lanthanum aluminate (10−10)/copper(001) interface by r2SCAN+rVV10 with HSE06 band edges => E_c − E_F at the interface 1.63 eV
Cu3Be on amorphous SiO2 by r2SCAN with HSE06 band edges (remark: a learned potential made the glass; doubtful) => E_F − E_v at the interface 5.168 eV